Computed values

| crystal | space group | method | result |
|---|---|---|---|
| CaHfSb2 | R3m | r2SCAN meta-GGA | average DOS within approximately ±0.2 eV of the Fermi level 0.226 states/eV per atom; Fermi-surface average of v_F 5.538 10⁵ m/s |
| Al2 Ba2 O5 | I-42m | r2SCAN meta-GGA | conduction-band effective mass 0.55 m₀ |